Compound; Symmetry; System; Functional; Remark; Result
bare W(110) surface; -; "C atom (in C6H17N3Si; bonded to 3 H and N; C-N 1.47 Å; one of 4 alike) of reacted SiH(NMe2)3 (split into C6H18N3Si (on W) and H (on W)), areal coverage of 0.88 per square nanometer"; PBEsol ΔSCF on r2SCAN+rVV10 geometries; "not checked against measurements; other products may be lower"; C 1s core-level shift relative to C bonded to 3 H and N in gas-phase SiH(NMe2)3, with the work function of the adsorbate-free surface added -0.62 eV
the reaction CHCHCCHO* + O* → CHCHCCO* + OH* on Cu(111); -; -; harmonic transition-state theory on rev-vdW-DF2; this method missed its lab check on barriers; "log10(kf/s⁻¹) at 200 °C, per site at unit coverages -0.2; log10(kf/s⁻¹) at 300 °C, per site at unit coverages 2.2; log10(kf/s⁻¹) at 400 °C, per site at unit coverages 3.9; log10 of the reverse rate constant in s⁻¹ at 300 °C, per site at unit coverages -0.9"
near-interface Si dangling-bond defect (two Ge neighbors, one Si neighbor) in HfO2/SiO2/strained Si0.75Ge0.25(001) (lattice-matched in plane to Si); -; 0.6 Å into the Si0.75Ge0.25 from interface 4, the lower (001) face of Si0.75Ge0.25 against SiO2, total charge 0, reaction: Si-H → bare Si + H on a nearby anion; HSE06 + transition-state theory with a kT/h prefactor; "one path at one site in one model; this method missed its lab check"; "log10 of the forward rate constant (s⁻¹) from the ZPE-corrected barrier at 125 °C -16.4; log10 of the forward rate constant (s⁻¹) from the ZPE-corrected barrier at 400 °C -4.2"
Pt7Cu; #225; -; RPBE; not checked against measurements; ρλ at constant λ 5.11 ×10⁻¹⁶ Ω m²
a-SiO2; -; one H2O molecule, lowest-energy site in one cell, centered 2.82 Å from the nearest atom of the pristine glass, shortest contact H–O 2.39 Å; PBE0-D3(BJ) on r2SCAN+rVV10 geometries; "not checked against measurements; a learned potential made the glass"; insertion energy (from the gas phase, negative when bound) -0.45 eV
amorphous In-Ga-Zn-O (In:Ga:Zn = 4:2:3); -; "H atom (neighbours Ga at 1.58 Å (which has 3 O), Zn at 1.94 Å (3 O); nearest O at 2.59 and 2.81 Å) at an O vacancy holding two H (charge +2; as one H on metal and a hydroxyl; the missing O was bonded to 1 In, 1 Ga and 2 Zn; nearest metals Ga at 1.8 Å, Zn at 2.1 Å, In at 2.5 Å, Zn at 2.9 Å and Zn at 3.5 Å)"; r2SCAN; "such values missed their lab check, which had only other elements; a learned potential made the glass"; "C_Q(²H) 0.073 MHz; quadrupolar asymmetry parameter ηQ 0.28"
cyclo[CH2CH2CH2CHCH] surface species on molybdenum (321); -; -; RPBE//rev-vdW-DF2; the same calculation in rev-vdW-DF2 missed its lab check; "energy of adsorption (negative = exothermic) -0.84 eV; formation energy (reference species: CH4(g), H2(g)) 4.53 eV"
tungsten carbide; #187; free-standing [10-10] nanowire (d = 0.65 nm), 16-atom W8C8 repeat unit; PBEsol on rescaled r2SCAN geometries; functionals differ widely on its moments; largest local magnetic moment on any atom 0.00 Bohr magnetons
ZrPtGa; #190; r2SCAN-relaxed structure; PBEsol + Boltzmann transport with a constant mean free path; "the same calculation in r2SCAN missed its lab check; so anisotropic that a polycrystal's value can lie far from the mean"; "ordinary Hall coefficient for B ∥ a and ωcτ ≪ 1 at 295 K (RH < 0 for electrons) -8.63 ×10⁻¹⁰ m³/C; ordinary weak-field Hall coefficient at 295 K with the field along the c axis (negative for electron-like carriers) -2.46 ×10⁻¹⁰ m³/C; ordinary RH at 295 K (low-field limit, directional average, negative if electron-like) -6.57 ×10⁻¹⁰ m³/C"
gas-phase reaction RhCp(CO)(NCMe) → RhCp(NCMe) + CO; -; NCMe: acetonitrile; CCSD(T)//PBE0-D3(BJ); not checked against measurements; bond-breaking enthalpy at 298 K 220.4 kJ mol⁻¹
CN* on Al/Co-terminated CoAl(110); -; -; rev-vdW-DF2; -; "closest C(ads)–Co(surf) contact 1.80 Å; closest C(ads)–Al(surf) contact 2.19 Å; closest N(ads)–Co(surf) contact 2.18 Å; closest N(ads)–Al(surf) contact 2.18 Å; internal C-N bond length of the adsorbate 1.23 Å"
gaseous Sn(nBu)Cl2⁻; -; singlet, anion of: butyldichlorotin; ωB97X-D3(BJ); -; "Hirshfeld charge on Sn 0.11 e; Hirshfeld charge on the butyl ligand -0.31 e; Hirshfeld partial charge on each chlorine atom -0.40 e"